trigonal Ti2S3Te (P3m1, trigonal) / rVV10 / bulk modulus: 39 GPa
rhombohedral Rb2MgC2O6 (R-3m, rhombohedral) / PET-OMAD-S+D3(BJ) (machine-learned potential) / bulk modulus: 62 GPa
tetragonal WPd4 (I4/m, tetragonal) / MACE-MPA-0 (machine-learned potential) / bulk modulus: 213 GPa
cubic BaY3Pd (Pm-3m, cubic) / PET-OMat-S (machine-learned potential) / bulk modulus: 41 GPa